Computed values

We ran r²SCAN+rVV10 with independent particles and r²SCAN+rVV10's gap on tetragonal bismuth oxyiodide (#129) (gap: own, wavelength: 450, thickness: 500) and found that its ε∞ (IPA) is 7.49.

When Sc2BrCl2 (#12) is calculated with r2SCAN, the mass per unit volume is 3.08 g/cm^3, the formation energy ΔEcp relative to the most competing phases is 39 meV/atom and the crystal binding energy relative to isolated atoms is 4.26 eV/atom.

When BiXeBr3 (#36) is calculated with HSE06, the calculated lowest direct bandgap is 2.53 eV.

When CsInBr2 (#38) is calculated with r²SCAN+rVV10, the cell volume per atom is 36 Å³/atom.

We ran r2SCAN on BaZnSbP (#129) and found that its mass per unit volume is 5.59 g/cm^3, its formation energy ΔEcp relative to the most competing phases is 42 meV/atom, its crystal binding energy relative to isolated atoms is 3.18 eV/atom and its density of states at the Fermi level is 0.09 per eV per atom.

When ScVGe (I4/mmm) is calculated with PBEsol, the E_f is -0.6 eV/atom.

When MgZrF6 (R-3) is calculated with r2SCAN, the shear elastic modulus is 23 GPa and the Young's modulus is 39 GPa.

When Cs2LiSbF6 (#129) is calculated with r²SCAN+rVV10, the E_f is -2.9 eV/atom.